Computed values

| Crystal | System | Method | Remark | Work function of the unfunctionalized surface [eV] |
|---|---|---|---|---|
| bare Cu(100) surface | ordered monolayer of the phosphonic acid C6H6F9O3P (R-PO(OH)2 → RPO3H* + ½ H2, R = 1H,1H,2H,2H-perfluorohexyl), 2.63 molecules per nm², 1 per cell | optB88-vdW on rev-vdW-DF2 geometries | not checked against measurements; noisy by about 0.05 eV | 4.84 |
| bare Al(111) | ordered monolayer of the thiol C4H10S (R-SH → RS* + ½ H2, R = butyl), 4.15 molecules per nm², 2 per cell | r²SCAN+rVV10 on rev-vdW-DF2 geometries | not checked against measurements | 4.15 |
| bare Ta(110) surface | ordered monolayer of the thiol C18H38S (R-SH → RS* + ½ H2, R = octadecyl), 5.21 molecules per nm², 2 per cell | optB88-vdW on rev-vdW-DF2 geometries | not checked against measurements; noisy by about 0.05 eV | 4.99 |
| bare Pt(111) surface | ordered monolayer of the phosphonic acid C8H19O3P (R-PO(OH)2 → RPO3* + H2, R = octyl), 4.28 molecules per nm², 2 per cell | optB88-vdW on rev-vdW-DF2 geometries | not checked against measurements; noisy by about 0.05 eV | 6.00 |
| bare NiAl(110) | ordered monolayer of the carboxylic acid C8H8O2 (R-COOH → RCOO* + ½ H2, R = benzyl), 4.33 molecules per nm², 2 per cell | optB88-vdW on rev-vdW-DF2 geometries | not checked against measurements; noisy by about 0.05 eV | 4.88 |
| bare Nb(110) surface | ordered monolayer of the phosphonic acid C8H19O3P (R-PO(OH)2 → RPO3H* + ½ H2, R = octyl), 5.21 molecules per nm², 2 per cell | optB88-vdW on rev-vdW-DF2 geometries | not checked against measurements; noisy by about 0.05 eV | 4.70 |
| bare Co(0001) surface | ordered monolayer of the carboxylic acid C7HF5O2 (R-COOH → RCOO* + ½ H2, R = pentafluorophenyl), 3.81 molecules per nm², 2 per cell | optB88-vdW on rev-vdW-DF2 geometries | not checked against measurements; noisy by about 0.05 eV | 5.24 |